Crystal, Symmetry, System, Functional, Remark, N 1s core-level binding energy shift relative to substitutional N on the C site in charge state +1 [eV]
4H-SiC, P63mc, "Si on C's site next to interstitial N, 4H polytype, charge +1, on the C site with 4 Si at 1.88 to 1.90 Å, atom: N with 3 Si at 1.68 to 1.69 Å, part of the defect", HSE06 ΔSCF on r2SCAN geometries, such values missed their lab check, -2.56